Simulation summary

We ran r2SCAN+rVV10 with HSE06 band edges on P vacancy in SrPTe3 (P21/c) and found that its E(+1/-1) - E_VBM is 1.11 eV and its E_CBM - E(+1/-1) is 0.74 eV.
When the point defect V_Nb in KNb3O8 (Cmcm, #63) is calculated with HSE06, the E(+3/+1) - E_VBM is 0.47 eV, the E_CBM - E(+3/+1) is 3.65 eV, the E(+1/0) - E_VBM is 0.93 eV, the E_CBM - E(+1/0) is 3.19 eV, the E(0/-1) - E_VBM is 1.28 eV and the E_CBM - E(0/-1) is 2.84 eV.
When Si on Al's site next to a vacancy of Al in alpha-Al2O3 (R-3c) is calculated with HSE06 (remark: Si_Al–v_Al can rearrange into a lower defect; v_Al can rearrange into a lower defect), the E_bind (> 0 is attractive) for Fermi energy at mid-gap is 1.62 eV and the E_bind (> 0 is attractive) for neutral defects is 7.20 eV.
When the point defect V_Nb^× in fergusonite LuNbO4 (Nb-rich) is calculated with r2SCAN (remark: ends as O on Nb's site beside a vacancy of O), the unrelaxed defect formation energy is 18.30 eV and the net moment change is 1 Bohr magnetons.
When Zr2MoO6 (P-1, #2) is calculated with r2SCAN+U, the volume per atom is 11.4 Å3/atom.
When a random solid solution of Cu2ZnSiSe3.583S0.417 (Pmn2_1, #31) is calculated with HSE06, the calculated band gap is 1.77 eV.
When BaAg2 (10-11) (P6/mmm, #191) (Ag termination above Ba) is calculated with r2SCAN, the outward relaxation of surface Ag atoms relative to the slab center is -0.21 Å.
When the point defect Li_Ag in 2H delafossite AgCoO2 (growth conditions most conducive to defect formation) is calculated with r2SCAN with HSE06 band edges, the formation energy for EF in the middle of the band gap is 1.31 eV.
We ran r2SCAN+U on Mn2FeWO6 (P1, #1) and found that its magnetic moment is 0.00 μ_B/atom.
We ran r2SCAN on beta-YF3 (010) (F termination above YF) and found that its occupied surface-state energy relative to the VBM is 0.21 eV, its unoccupied surface-state depth (Ec − Ess) is 0.55 eV and its mean in-plane tensile surface stress is 1.6 N/m.
When Br hopping between interstitial positions in ZnO (1+ charge state) is calculated with RPA+ on HSE06's orbitals (remark: In r2SCAN a form with the displaced host atom further from the guest, or the host further rearranged, lies up to 0.2 eV below the lowest compact form; this method missed its lab check), the activation energy for migration in the (0 0 1) plane is 0.62 eV.
When the (10-11) surface of PuPt5 (P6/mmm) (ending in Pt over Pt and Pt and, on the other side, ending in PuPt2 over Pt) is calculated with r2SCAN, the surface energy γ̄ (mean of top and bottom surfaces) is 1.80 J/m² and the directionally averaged mean tensile surface stress f is 1.3 N/m.
We ran HSE06 on the (11-1) surface of K3SmAs2S8 (C2/c) (ending in half a plane of K over half a plane of K, half a plane of K and 3 S, from the bulk band edges) (remark: 4f levels left out) and found that its ionization potential (IP) is 4.94 eV.
When vacancy-assisted diffusion of substitutional Al on La sites in hexagonal La2O3 (3- charge state) is calculated with r2SCAN (remark: The lowest form's or the saddle's largest moves, in the smaller cell and then in HSE06, add up to over 0.8 Å, so HSE06's value is less sure; this method missed its lab check), the activation energy for migration in the (0 0 1) plane is 1.51 eV.
We ran r2SCAN with HSE06 band edges on the point defect H_i in ordered CuGa0.5Al0.5SeS (C2, #5) and found that its E(+1/0) - E_VBM is 1.05 eV, its E_CBM - E(+1/0) is 1.12 eV, its E(0/-1) - E_VBM is 1.16 eV and its E_CBM - E(0/-1) is 1.01 eV.
When spinel CdSc2Se4 (111) (a half-occupied layer of Sc termination above Cd) is calculated with r2SCAN+rVV10, the calculated surface bandgap Eg is 0.75 eV.